DFT results

Zr3Al2O [P4132] by DFT-r2SCAN (remark: the crystal is unstable) => energy released on reaction with ice 3.97 eV per molecule
SrY2O4 [Pnma] by DFT-r2SCAN => energy released on reaction with ice 0.71 eV per molecule, first-step mass uptake from ice 5.5 %